Compound, System, Method, Remark, C-C distance in the transition state (breaking bond) [Å], Magnitude of the transition state's imaginary frequency (rigid slab) [cm-1], Net Bader charge on the adsorbate in the transition state [e], Zero-point correction to the forward barrier [eV]
splitting of CHCHCCHCH* into co-products CHCHCCH* and CH* on the (110) face of molybdenum, -, rev-vdW-DF2, -, 1.90, 374, -2.51, -0.08
reaction cyclo[C(CHC)CHCHCHCH]* → CHCHCHC(CH)CHC* on Rh(111) precovered with 3.0 I per nm², periodic surface cell of 1.01 square nanometres, rev-vdW-DF2, -, 2.00, 450, -0.65, -0.07
bond scission in CH2C(C)CHC* to give CH2CCHC* and a carbon adatom on Ru(0001) with a pre-existing oxygen adlayer of 9.8 atoms per nm², periodic surface cell of 1.02 square nanometres, rev-vdW-DF2, "the barrier may be too high, as the path starts above the reactants' lowest state", 2.03, 382, -0.78, -0.09
reaction CCCCC* → CCC* + C2* on Ni-terminated δ-Ni2Si(100) (axes b < a < c), -, rev-vdW-DF2, the surface itself rearranges, 1.85, 403, -2.54, -0.05
CCH2CH2C* → 2 CH2C* on Ir(111), -, rev-vdW-DF2, -, 2.67, 293, -0.49, -0.15
the reaction (Cp)* → CHCHCHCHCH* on Si-terminated hexagonal MoSi2(10-11), -, rev-vdW-DF2, -, 2.07, 361, -1.90, -0.07
reaction chain-C6* → CCCCC* + C* on Si-terminated IrSi(011) (axes b < a < c), chain-C6: a chain of bare carbon atoms, rev-vdW-DF2, -, 2.38, 260, -2.79, -0.09
cyclo[CCCHCHCH]* to CHCHCHCC* over Al-terminated Al3Ta(110), -, rev-vdW-DF2, -, 2.34, 347, -2.93, -0.09